Calculated properties

compound	functional	remark	adsorption energy referenced to the isolated gas-phase atom (negative if bound) [eV]
one chromium atom adsorbed on a 1T-phase ZrS$_{2}$ monolayer	r2SCAN+rVV10	this method missed its lab check on metal adatoms; may depend on the cell and k-mesh	-2.808